Computed values

## monoclinic InGaZnO4 [P2/m, no. 10], Zn-on-In antisite defect, Ga and Zn ordered in rows, charge 0, spin 1/2, on the In site with 6 O at a mean 2.19 Å, about C2h symmetry, nucleus: Zn with 6 O at 2.04 to 2.29 Å, part of the defect, 2.04 Å from the atom with the most spin
PBEsol on HSE06 geometries results
C_Q(⁶⁷Zn): 7.72 MHz
Voronoi spin population of the atom: 0.094 electrons

## polar orthorhombic (Pca21) Hf0.5Zr0.5O2 with Y on 6.25% of the cation sites, compensating vacancies on 1.56% of the O sites and uncompensated vacancies on 3.12% of the O sites, stress-free, one quasi-random Hf15Zr15Y2O61 cell, single domain, axis 1 the long one and 3 along the polarization as counted from fluorite
HSE06 hybrid DFT results
remark: not checked against measurements
elastic stiffness C44: 84 GPa
elastic stiffness C55: 71 GPa
elastic stiffness C66: 109 GPa

## amorphous SiO2 film surface with an areal OH density of 4.1/nm², MoO2Cl2 adsorbed on a full inhibitor layer of trimethoxy(phenyl)silane (bound by SiPh(OMe)3 + H* → SiC8H11O2* + CH4O; 2.1 per nm²), 1.45 nm² of surface per supercell
transition-state theory on HSE06-D3(BJ)//r2SCAN+rVV10 results
remark: not checked against measurements; one patch of a glass that a learned potential made; the slab has a lower form; with estimated vibrations
Arrhenius parameter E_a of molecular desorption at 400 °C: 0.66 eV
log10 of the rate coefficient for molecular desorption in s⁻¹ at 250 °C: 11.5
log10 of the rate coefficient for molecular desorption in s⁻¹ at 400 °C: 13.0

## [HOBr]⁻ (loose complex) → H⁻ + BrO in the gas phase
ωB97M-V//ωB97X-D3(BJ) results
remark: not checked against measurements
0 K dissociation energy: 5.20 eV

## Σ83 (735)[11-2] symmetric tilt grain boundary in bcc Mo
GGA-PBEsol results
remark: the same calculation in r2SCAN missed its lab check
grain boundary formation energy: 2.050 J/m²

## NH3(ads) on Rh(111) precovered with cyclopentadienyl (Cp) groups at 1.3 per nm², slab area 1.57 × 10⁻¹⁴ cm² per cell
optB88-vdW//rev-vdW-DF2 results
remark: the same calculation in rev-vdW-DF2 missed its lab check on clean surfaces
adsorption energy (negative values indicate binding): -0.97 eV

## HfF4 adsorbed on bare Ru(0001), coverage 0.99 per nm², intact
r2SCAN+rVV10 results
remark: this method missed its lab check
E_ads (negative for stable adsorption): -1.47 eV

## amorphous HfO2 film surface with an areal OH density of 6.7/nm², pyrrole adsorbed, 1.19 nm² of surface per supercell
r2SCAN+rVV10 results
remark: one patch of a glass that a learned potential made
shortest carbon–hafnium distance, from the molecule to the surface: 2.98 Å
net Bader charge on the adsorbed molecule: 0.04 e

## diamond cubic Si [Fd-3m, no. 227], Hf interstitial defect, charge +2, spin 1, about C3v symmetry, nucleus: Si with 4 Si at 2.35 to 2.36 Å, 5.96 Å from the atom with the most spin, mean of 3 alike
HSE06 hybrid DFT results
remark: the ground state is unsure
Voronoi spin population of the atom: 0.006 electrons
s contribution to the site's PAW-sphere spin magnetisation: 0.001 electrons
l = 1 component of the spin population in the atom's PAW sphere: 0.002 electrons

## hexagonal wurtzite Al0.67Sc0.33N with a cation-site Ca fraction of 2.08% and an anion-site O fraction of 2.08%, fully relaxed Al31Sc16CaN47O supercell, one special quasi-random structure
GGA-PBEsol results
remark: the same calculation in r2SCAN+rVV10 missed its lab check
kt²: 27.2 %

## a-Si3N4, one He atom, most stable site in a single supercell, center 2.38 Å from the nearest unperturbed host atom, shortest guest–host distance d(He–N) = 2.43 Å
r2SCAN on r2SCAN+rVV10 geometries results
remark: not checked against measurements; a learned potential made the glass
solution energy (relative to the free gas, negative if bound): 0.35 eV

## the gas-phase dissociative ionization e⁻ + Nb(vinyl)F4 → Nb(vinyl)F3⁺ (rearranged) + F + 2 e⁻
B2GP-PLYP-D3(BJ)//ωB97X-D3(BJ) results
remark: not checked against measurements
thermodynamic threshold (T = 0 K): 12.72 eV

## Hf0.5Zr0.5O2:Sr (Pca2₁, 9.38% cation-site substitution, 4.69% of O sites vacant for charge balance), fully relaxed Zr15Hf14Sr3O61 supercell, one special quasi-random structure
r2SCAN+rVV10 results
average Bader charge per Sr atom: 1.60 e
average Bader charge per Hf atom: 2.71 e
average Bader charge per Zr atom: 2.68 e
average Bader charge per O atom: -1.36 e

## cubic NiAl [Pm-3m, no. 221], under uniaxial compression along [111], all other stress components relaxed
r2SCAN meta-GGA results
remark: past the first instability in r2SCAN
energy increase ΔE over the unstrained state at 24% compressive strain: 1589.9 meV per atom
energy increase ΔE over the unstrained state at 26% compressive strain: 2006.1 meV per atom
energy increase ΔE over the unstrained state at 28% compressive strain: 2502.4 meV per atom
energy increase ΔE over the unstrained state at 30% compressive strain: 3094.2 meV per atom

## ScAl7N8 [Cm], interstitial H, an ordered alloy
r2SCAN with HSE06 band edges results
remark: a lower state may be missing; the host's gap may be too narrow
(+1/-1) charge transition level above the VBM: 3.33 eV
(+1/-1) charge transition level below the CBM: 2.02 eV

## a-In–Ga–Zn–O with cation ratio In:Ga:Zn = 2:1:2, mean spectrum of 8 random O atoms, pristine structure from quench run 4, 1 eV line broadening, absolute energy scale set by the measured peak of ZnO
r2SCAN with half a core hole results
remark: not checked against measurements; a learned potential made the glass
O K-edge absorption intensity at the top of peak 1 of 2 (as a cross section): 1.02 Mb
X-ray absorption cross-section σ at the 2nd of 2 O K-edge peaks: 0.95 Mb